DFT results

[DFT (r2SCAN)] an In dangling bond (backed by two As and one O) near the interface of HfO2 on In-terminated InAs(001), 0.3 Å into the InAs from interface 1, the upper cation-terminated (001) face of InAs against HfO2, total charge 0, reaction: In• + H2 → In-H + H (remark: one path at one site in one model; the released atom ends up bonded, not free; an end point may not be fully relaxed; the path dips below its end; not checked against measurements): energy of the final state relative to the neutral dangling bond alone and H2 in the gas = 1.32 eV
[DFT (r2SCAN)] a Ge dangling bond (backed by three Ge) near the interface of HfO2 on Ge(001), 0.7 Å into the Ge from interface 2, the lower (001) face of Ge against HfO2, total charge 0, reaction: Ge• + H2 → Ge-H + H (remark: one path at one site in one model; the released atom ends up bonded, not free; an end point may not be fully relaxed; the path dips below its end; not checked against measurements): energy of the final state relative to the neutral dangling bond alone and H2 in the gas = 0.75 eV
[HISS] germanium dangling bond with two O back-bonds and one Ge back-bond near the GeO2/Ge(001) interface (model no. 2), 1.1 Å into the amorphous GeO2 from interface 1, total charge 0, reaction: Ge• + H2 → Ge-H + H (remark: one path at one site in one model; the products have a lower arrangement; not checked against measurements): energy of the final state relative to the neutral dangling bond alone and H2 in the gas = 1.23 eV
[DFT (r2SCAN)] gallium dangling bond back-bonded to three nitrogen atoms near the interface of Si3N4 on polar GaN faces, 0.6 Å into the GaN from interface 1, the Ga face, (0001), of GaN against Si3N4, total charge 0, reaction: Ga• + H2 → Ga-H + H (remark: one path at one site in one model; the released atom ends up bonded, not free; an end point may not be fully relaxed; not checked against measurements): energy of the final state relative to the neutral dangling bond alone and H2 in the gas = 1.07 eV, reaction energy from separated reactants to separated products = 1.13 eV
[r²SCAN+rVV10] C dangling bond back-bonded to three Si atoms near the Al2O3/4H-SiC(0001) interface, 0.9 Å into the 4H-SiC from interface 2, the C face, (000-1), of 4H-SiC against Al2O3, total charge 0, reaction: C• + H2 → C-H + H (remark: one path at one site in one model; the released atom ends up bonded, not free; the products have a lower arrangement; the same calculation in HSE06 missed its lab check): energy of the final state relative to the neutral dangling bond alone and H2 in the gas = 0.50 eV
[LC-ωPBE] N dangling bond (backed by two Si) near the interface of Si3N4 on the polar faces of Al0.25Ga0.75N, 1.8 Å into the amorphous Si3N4 from interface 2, the N face, (000-1), of Al0.25Ga0.75N against Si3N4, total charge 0, reaction: among the atoms of N• + H2, a step that breaks N-H and N-H and forms N-Si, N-H and Si-H (remark: one path at one site in one model; the dangling bond's spin starts on another atom; the products have a lower arrangement; not checked against measurements): energy of the final state relative to the neutral dangling bond alone and H2 in the gas = -0.17 eV
[RPBE] nitrogen dangling bond with two Ga and one Al back-bond neighbors near the interface between Al2O3 and Al0.25Ga0.75N(0001), 1.1 Å into the Al0.25Ga0.75N from interface 2, the N face, (000-1), of Al0.25Ga0.75N against Al2O3, total charge 0, reaction: N• + H2 → N-H + H (remark: one path at one site in one model; not checked against measurements): energy of the final state relative to the neutral dangling bond alone and H2 in the gas = 0.66 eV, reaction energy from separated reactants to separated products = 0.03 eV
[RPBE] Si dangling bond back-bonded to three C atoms near the interface of SiO2 on the polar faces of 4H-SiC (model 2), 0.7 Å into the 4H-SiC from interface 1, the Si face, (0001), of 4H-SiC against SiO2, total charge 0, reaction: Si• + H2 → Si-H + H (remark: one path at one site in one model; the end is hardly a minimum; the same calculation in HSE06 missed its lab check): energy of the final state relative to the neutral dangling bond alone and H2 in the gas = 1.59 eV